Computed values

| Formula | Symmetry | Theory | Result |
|---|---|---|---|
| SrPuH2Cl8 | C2/m | HSE06 | calculated smallest direct gap 2.65 eV |
| ZrV2Al5 | I4/mmm, tetragonal | r²SCAN | V–Al nearest-neighbor distance 2.68 Å; Zr–Al nearest-neighbor distance 2.78 Å |
| KVTeO6 | P-31c, trigonal | HSE06 | calculated smallest direct gap 3.19 eV; calculated E_gap with SO coupling 3.02 eV; calculated minimum vertical band gap in the presence of SOC 3.18 eV |
| CuTa2O6 | Immm, orthorhombic | r²SCAN | energy above the ground-state hull 20 meV atom⁻¹; atomization energy per atom 6.65 eV atom⁻¹; crystallographic density Dx 8.14 g/cm³; ΔEf with SOC -2.552 eV atom⁻¹ |
| LaPdScSe3 | P2_1/m, monoclinic | r²SCAN | interband contribution to ε2 at 0.5 eV 0.41; interband contribution to ε2 at 0.75 eV 0.75; interband contribution to ε2 at 1 eV 2.0; interband contribution to ε2 at 1.25 eV 2.5; interband contribution to ε2 at 1.5 eV 3.2; interband contribution to ε2 at 2 eV 7.8 |
| Ba2SbCl | Pnma, orthorhombic | r2SCAN+rVV10 | mean Ba Bader volume 30.1 Å3; mean Sb Bader volume 60.6 Å3; mean Cl Bader volume 35.7 Å3 |
| Ti4Zn5Ga2 | P2/m, monoclinic | r²SCAN | principal component of the electric field gradient at the gallium site 4.51 ×10²¹ V/m²; η of the EFG at Ga 0.29; modulus of the gallium nuclear quadrupole coupling e²Qq/h 18.7 MHz; Ga NQR frequency ν_NQR (highest line) 9.45 MHz |
| CsBaMnO4 | Pnma, orthorhombic | r2SCAN+U | manganese site moment 1.54 μ_B |
| CsCrO3(OH) | P21/c | r2SCAN with spin–orbit coupling | VB spin splitting 0.00 meV; spin-splitting coefficient αVB 0.00 eV Å; conduction band spin-splitting energy 0.00 meV; conduction-band spin-splitting coefficient α 0.00 eV Å |
| BaYMn2S5 | P4/mmm | r²SCAN | Re(ε) at 633 nm 7.5; imaginary permittivity ε″ at 633 nm 1.4 |
| MgAu8Al2 | P-1, triclinic | r²SCAN | DOS(EF) 0.21 per eV per atom |
| CaCuAuGa2 | I-4m2, tetragonal | r²SCAN | D(EF) with spin-orbit interaction 0.42 per eV per atom |
| Y6RhAl2 | P-62m, hexagonal | r²SCAN | ratio of absorption cross-section to particle volume for a small sphere suspended in water at wavelengths of 400 to 700 nm 20 μm²/μm³; ratio of absorption cross-section to particle volume for a small sphere suspended in water at wavelengths of 700 to 1350 nm 7.1 μm²/μm³ |
| SrRu2Zn2B | P4/mmm, tetragonal | r²SCAN | DOS(EF) 0.63 per eV per atom |
| YIn4 | Imma | r²SCAN | Y 4d orbital occupancy per atom 2.3; DOS-weighted average of E − EF over occupied Y 4d states -2.25 eV; In 5s orbital occupancy per atom 1.1; DOS-weighted average of E − EF over occupied In 5s states -5.41 eV; In 5p orbital occupancy per atom 1.9; DOS-weighted average of E − EF over occupied In 5p states -3.35 eV |
| MgIn2Al | P4mm, tetragonal | r²SCAN | ħω_p (intraband, unscreened) 8.84 eV; minimum principal-axis bare plasma energy ħω_p,min 7.57 eV; position of the lowest plasmon resonance 11.90 eV; localised surface plasmon Q factor (−ε1/ε2) for 633 nm light 2.9; solar-weighted absorptance of an optically thick sample 9 %; visible light transmittance of a 10 nm film 13 % |
| Ta2MnB2 | Immm, orthorhombic | r2SCAN with spin–orbit coupling | MCA constant 3.80 MJ/m³; E_MAE 1.3 meV per magnetic atom |
| Rb3CaZn2F9 | P-3m1, trigonal | r²SCAN | conduction-band density-of-states effective mass 0.52 m_e; CB effective density of states at 300 K 9.3e+18 per cm³; energy distance from the lowest conduction band to the next 2.84 eV; effective mass of a hole (m*h) 3.6 m_e; DOS effective mass m*_DOS (holes) 14 m_e; effective density of states in the valence band at 300 K 1.4e+21 per cm³ |
| CsSCN | Pnma, orthorhombic | r2SCAN+rVV10 | principal component of the electric field gradient at the nitrogen site -4.68 ×10²¹ V/m²; η of the EFG at N 0.05; modulus of the nitrogen nuclear quadrupole coupling e²Qq/h 2.31 MHz; N NQR frequency ν_NQR (highest line) 1.76 MHz; principal component of the electric field gradient at the sulfur site 21.2 ×10²¹ V/m²; η of the EFG at S 0.07 |
| CuFeS2 | I-42d, tetragonal | r2SCAN shifted to the HSE06 gap | long-wavelength limit of the optical refractive index n∞ 3.46; clamped-ion dielectric permittivity ε(∞) 12.0; real refractive index (589 nm) 5.04; zero-frequency electronic birefringence Δn(0) 0.000; optical anisotropy Δn (589 nm) 0.104; direct optical absorption onset E_onset at 1 μm⁻¹ 1.71 eV |
| Sc2MgCo2 | Immm, orthorhombic | r²SCAN | d(log moment)/d(log volume) 3.06; bulk modulus 82.4 GPa |
| CdIn2Cl2F2 | C2/m, monoclinic | r2SCAN+rVV10 shifted to the HSE06 gap | direct optical absorption onset E_onset at 1 μm⁻¹ 3.33 eV; calculated absorption onset relative to the band gap 0.30 eV; direct optical absorption onset E_onset at 10 μm⁻¹ 3.47 eV; absorption coefficient at 589 nm from direct transitions 0.00 per μm; photovoltaic efficiency limit of a 0.5 μm film from direct optical transitions 1.9 % |
| K4NaF5 | R-3m, rhombohedral | r2SCAN with spin–orbit coupling | r2SCAN band gap with spin-orbit coupling 6.84 eV |
| La2H4Po | R-3m, rhombohedral | r2SCAN shifted to the HSE06 gap | ordinary refractive index at 589 nm 3.11; index of refraction for c-polarized light (589 nm) 3.21 |